Computed values

| compound | symmetry | method | Re ε_r at 633 nm wavelength | absorptive part ε_2 of the complex permittivity for 633 nm light |
|---|---|---|---|---|
| SrSbAs | P21/m | r2SCAN+rVV10 | -6.8 | 14 |
| La2GeSi2 | C2/m | DFT (r2SCAN) | -2.3 | 18 |
| BaZnSn4 | Cmcm | DFT (r2SCAN) | -2.7 | 22 |
| Y2Rh3IrGe4 | P-4m2 | DFT (r2SCAN) | 0.69 | 16 |
| ZnAs | Imm2 | DFT (r2SCAN) | 0.39 | 4.4 |
| AuIrRu2La6 | R3 | DFT (r2SCAN) | 1.9 | 20 |
| Bi2SbTe3 | P-3m1 | r2SCAN+rVV10 | 22 | 59 |
| Y3Zn2Al9 | Immm | DFT (r2SCAN) | -0.81 | 31 |
| Ga2CuRh4Co | P4/mmm | DFT (r2SCAN) | -1.4 | 26 |
| Pt2PdLa2Ca2 | C2/m | DFT (r2SCAN) | -1.1 | 11 |
| InNiBa | P21/m | r2SCAN+rVV10 | -0.01 | 14 |
| AlInAu2Sr | P4/nmm | DFT (r2SCAN) | -17 | 18 |
| Zn3RhHf4 | P4/mmm | DFT (r2SCAN) | 0.30 | 25 |
| LaSc2Ru | P4/mmm | DFT (r2SCAN) | -6.7 | 21 |
| Cu2PS3 | Imm2 | DFT (r2SCAN) | 6.3 | 1.7 |
| Al6Ni5 | Immm | DFT (r2SCAN) | -1.5 | 8.2 |
| Pd2GeSb | Pmc21 | DFT (r2SCAN) | -5.4 | 18 |
| Ni2Ti2La | I4/mmm | DFT (r2SCAN) | -2.0 | 21 |
| SnRhNiLaP | P4/nmm | DFT (r2SCAN) | 0.22 | 13 |
| Rh3MgB2 | P6/mmm | DFT (r2SCAN) | -0.77 | 20 |
| Ga2Pt2Ti | Pmmn | DFT (r2SCAN) | 5.2 | 22 |
| Pd2CaSb | R-3m | DFT (r2SCAN) | -5.9 | 8.9 |
| SnNi7P2 | I4/mmm | DFT (r2SCAN) | -4.6 | 17 |
| CrMnAl4 | P4/mmm | DFT (r2SCAN) | 10 | 19 |
| NbZr3Sb | C2/m | DFT (r2SCAN) | 0.52 | 27 |
| InLa6Se5 | C2/m | r2SCAN+rVV10 | 0.64 | 6.1 |
| In2Ca3Ge3 | Cmcm | DFT (r2SCAN) | 13 | 25 |
| Pd4MgSb | C2/m | DFT (r2SCAN) | -6.1 | 12 |
| InAu3Ag2 | Cmmm | DFT (r2SCAN) | -16 | 9.4 |
| TaZnGa | Amm2 | DFT (r2SCAN) | 5.2 | 24 |
| YHf2N3 | Immm | DFT (r2SCAN) | -9.1 | 1.2 |
| Sn4Ga2Ca3 | C2/m | DFT (r2SCAN) | 9.4 | 22 |